compound & symmetry & case & theory & remark & result \\
\hline
w-aluminum nitride & - & B$_{\mathrm{Al}}$–H$_{\mathrm{i}}$, total magnetic moment 1 μB for q = 0 and 0 μB for q = -1, metastable configuration at q = 0 & r2SCAN & one charge is never the lowest (negative U) & mass-weighted atomic displacement between the relaxed 0 and -1 charge states 1.16 amu^½ Å; largest single-atom relaxation between charge states 0 and -1 0.13 Å \\
cubic indium sesquioxide & - & Hg$_{\mathrm{In}}$ defect, at the In site with 6 O neighbors (average distance 2.19 Å), spin moment 1 μB in the 0 charge state and 0 μB in the -1 charge state & DD-r2SCAN & - & mass-weighted atomic displacement between the relaxed 0 and -1 charge states 2.08 amu^½ Å; largest single-atom relaxation between charge states 0 and -1 0.18 Å \\
sapphire (aluminium oxide) & - & F$_{\mathrm{O}}$–V$_{\mathrm{O}}$, spin state with total moment 1 μB for defect charge 0 and 0 μB for defect charge -1 & r2SCAN & - & mass-weighted atomic displacement between the relaxed 0 and -1 charge states 1.50 amu^½ Å; largest single-atom relaxation between charge states 0 and -1 0.16 Å \\
interstitial H atom close to the interface of amorphous HfO$_2$ with single-layer WSe$_2$ & - & d = 5.6 Å from interface 2 into a-HfO$_2$, bonding: 1 O (q = +1), 3 Hf (q = -1) & HSE06+D3(BJ) & one site in one model; one charge is only metastable; this method missed its lab check; includes rebonding & ΔQ between the relaxed geometries of charge states +1 and 0 13.3 amu^½ Å \\
wurtzite gallium(III) nitride & - & S$_{\mathrm{N}}$–V$_{\mathrm{Ga}}$, total magnetic moment 3 μB for q = +1 and 2 μB for q = 0, metastable configuration at q = 0 & HISS & the spin is unsure & mass-weighted atomic displacement between the relaxed +1 and 0 charge states 1.77 amu^½ Å; largest single-atom relaxation between charge states +1 and 0 0.11 Å \\
β-silicon nitride & P6$_3$/m, No. 176 & P$_{\mathrm{Si}}$–P$_{\mathrm{Si}}$, total magnetic moment 1 μB for q = +1 and 0 μB for q = 0, metastable configuration at q = +1 & DD-r2SCAN & it has rearranged away from the named sites; one charge is never the lowest (negative U) & mass-weighted atomic displacement between the relaxed +1 and 0 charge states 2.16 amu^½ Å; largest single-atom relaxation between charge states +1 and 0 0.36 Å \\
monoclinic hafnium dioxide & P2$_1$/c, No. 14 & Sc$_{\mathrm{Hf}}$–Cu$_{\mathrm{i}}$, spin state with total moment 1 μB for defect charge -1 and 0 μB for defect charge -2 & HISS & one charge is never the lowest (negative U) & mass-weighted atomic displacement between the relaxed -1 and -2 charge states 2.56 amu^½ Å; largest single-atom relaxation between charge states -1 and -2 0.14 Å \\
monoclinic IGZO (InGaZnO$_4$) & P2/m, No. 10 & Al$_{\mathrm{Zn}}$–V$_{\mathrm{Ga}}$, no cation disorder, net spin moment per supercell 1 μB in charge state -1 and 0 μB in charge state -2 & r2SCAN & one charge is never the lowest (negative U); the same atoms are lower as another defect & mass-weighted atomic displacement between the relaxed -1 and -2 charge states 1.17 amu^½ Å; largest single-atom relaxation between charge states -1 and -2 0.06 Å \\
4H-silicon carbide & - & P$_{\mathrm{C}}$–C$_{\mathrm{i}}$, hexagonal C site, spin moment 1 μB in charge state 0 and 0 μB in charge state -1 & r2SCAN & - & mass-weighted atomic displacement between the relaxed 0 and -1 charge states 0.87 amu^½ Å; largest single-atom relaxation between charge states 0 and -1 0.10 Å \\
diamond cubic silicon & - & Al$_{\mathrm{Si}}$–Cr$_{\mathrm{i}}$, spin state with total moment 4 μB for defect charge +1 and 5 μB for defect charge 0 & HSE06 & - & mass-weighted atomic displacement between the relaxed +1 and 0 charge states 1.05 amu^½ Å; largest single-atom relaxation between charge states +1 and 0 0.07 Å \\
cubic boron nitride & - & Cr$_{\mathrm{B}}$ defect, spin state with total moment 3 μB for defect charge 0 and 4 μB for defect charge -1 & r2SCAN & - & mass-weighted atomic displacement between the relaxed 0 and -1 charge states 0.90 amu^½ Å; largest single-atom relaxation between charge states 0 and -1 0.10 Å \\
β-gallia & C2/m, No. 12 & Ca$_{\mathrm{Ga}}$–V$_{\mathrm{Ga}}$, on Ga bonded to 4 O at 1.84 Å on average and Ga bonded to 6 O at 2.00 Å on average, magnetization 1 μB per cell at charge -1 and 0 μB per cell at charge -2 & DD-r2SCAN & one charge is never the lowest (negative U) & mass-weighted atomic displacement between the relaxed -1 and -2 charge states 3.73 amu^½ Å; largest single-atom relaxation between charge states -1 and -2 0.42 Å \\